Computed values

r²SCAN+rVV10 gives La/H co-substituted tetragonal HfO$_{2}$ of space group P42/nmc, with La on 6.25% of cation sites and H on 3.12% of anion sites (zero stress, one Hf$_{30}$La$_{2}$O$_{62}$H$_{2}$ special quasirandom structure (SQS)) (remark: the tetragonal cell is distorted, and is tetragonal only on average) a CN_eff(H) of 2.4 and a mean H bond length of 2.074 Å.